Calculated properties

Within MACE-MPA-0 (machine-learned potential), tetragonal ordered Sr$_{1.5}$Ca$_{0.5}$HfSnO$_{6}$ (P$\bar{4}$) is found to have a highest zone-centre vibration of the computed cell of 754.3 cm⁻¹.

Within DFT-PBEsol, strontiofluorite (SrF$_{2}$) is found to have a highest zone-centre vibration of the computed cell of 350.7 cm⁻¹.